Calculated properties

Crystal & System & Theory & Remark & Result \\
\hline
HCO on Ru(0001) with 4.9 preadsorbed C2H5 per nm² & supercell area of 1.02 nm² & optB88-vdW//rev-vdW-DF2 & the same calculation in rev-vdW-DF2 missed its lab check on clean surfaces; the layer has a lower arrangement that the search missed; the search may have missed a lower arrangement of the layer & ΔEf (vs. CH4(g), H2O(g), H2(g)) 1.21 eV \\
vacant O site near the boundary between non-crystalline La2O3 and non-crystalline SiO2 & 4.1 Å into a-La2O3 from interface 1, 4 La neighbors, EF = E_VBM(a-La2O3), O2 molecule reference & DFT-HSE06 & one site in one model; a nearby site is lower; a lower state of another sort isn't counted; a lower structure may be missing; not checked against measurements & E^f (q = +2) -1.30 eV \\
CHOH on I-precovered Mo(321) (5.4 I/nm²) & supercell area of 1.11 nm² & r²SCAN+rVV10//rev-vdW-DF2 & the same calculation in rev-vdW-DF2 missed its lab check on clean surfaces & ΔEf (vs. CH4(g), H2O(g), H2(g)) 1.80 eV; change in adsorbate binding energy from the clean surface (positive = weakened, negative = strengthened) 0.77 eV \\
Ge vacancy near the Al2O3/Ge(001) interface & 0.6 Å into the Ge from interface 1, the upper (001) face of Ge against Al2O3, at a site bonded to 2 Ge + 2 O, Fermi level at the VBM of Ge, against Ge & HISS & one site in one model; includes a wider rearrangement of the stack; not converged with the cell's size; not checked against measurements & E^f (q = -2) 3.12 eV \\
NH2NH adsorbed on Rh(111) precovered with 1.3 hfac per nm² & 1.57 nm² cell, hfac: hexafluoroacetylacetonate & r²SCAN+rVV10//rev-vdW-DF2 & the same calculation in rev-vdW-DF2 missed its lab check on clean surfaces; the slab's lower magnetic state isn't used & formation energy ΔEf with respect to gaseous NH3 and H2 0.12 eV \\
interstitial O near the interface of HfO2/SiO2 on Si(001) (model 2) & 3.2 Å into the amorphous HfO2 from interface 3, the second interface of SiO2 with HfO2, bonded to 1 Hf + 1 Si at charge -2, Fermi level at the VBM of Si, against O2 molecules & DFT-HSE06 & one site in one model; includes a wider rearrangement of the stack; the defect moves or rebonds away from this site; not checked against measurements & E^f (q = -2) -2.17 eV \\
CH3NCH2CH(CH3)O on the Al/Cu-terminated (101) facet of the θ phase of CuAl2 & - & rev-vdW-DF2 & this method missed its lab check & formation energy (gas-phase reference states: CH4, NH3, H2O, H2) 1.78 eV \\
interstitial O atom in the vicinity of the a-Al2O3/a-SiO2 interface & in a-Al2O3, 0.9 Å from interface 2, bonded to 4 Al when q = +2 and to 4 Al when q = -2, EF − E_VBM(a-Al2O3) = 0, O2 molecular reference & DFT-HSE06 & one site in one model; the defect moves or rebonds away from this site; not checked against measurements & E^f (q = 0) 1.02 eV; E^f (q = -2) 3.87 eV \\
H interstitial near the Si(001) interface with Al2O3 & 0.8 Å into the amorphous Al2O3 from interface 2, the lower (001) face of Si against Al2O3, bonded to 1 O at charge +1, bonded to 1 Si at charge -1, Fermi level at the VBM of Si, against H2 molecules & HISS & one site in one model; not checked against measurements & E^f (q = +1) -0.09 eV \\
F_O defect in melt-quenched amorphous InGaZnO4 (quench rate: 270 K/ps) & O site with bond lengths of 1.90, 2.04 Å (O–Ga) and 2.12, 2.30 Å (O–In) before defect formation, εF at the CBM, μ = ½E(F2) and ½E(O2) & HSE06 (relaxed in HSE06) & a learned potential made the glass; not checked against measurements; one site in one model; includes a lasting rearrangement of the glass & defect formation energy E^f[X^q] for q = +1 -0.90 eV \\
MoBr adsorbed on Si-terminated Mo3Si(110) precovered with 8.9 O per nm² & 1.35 nm² cell & r²SCAN+rVV10//rev-vdW-DF2 & the same calculation in rev-vdW-DF2 missed its lab check on clean surfaces; the surface itself rearranges; the layer rearranges into a lower form than its reference & formation energy referenced to solid Mo and gas-phase HBr and H2 -0.80 eV; change in adsorbate binding energy from the clean surface (positive = weakened, negative = strengthened) 0.15 eV \\
H_i near the SiO2/GaN(1-100) interface & 1.3 Å into the GaN from interface 2, bonded to 1 N at charge +1, bonded to 3 Ga at charge -1, Fermi level at the VBM of GaN, against H2 molecules & HISS & one site in one model; its depth differs with its charge; not checked against measurements & E^f (q = -1) 5.51 eV \\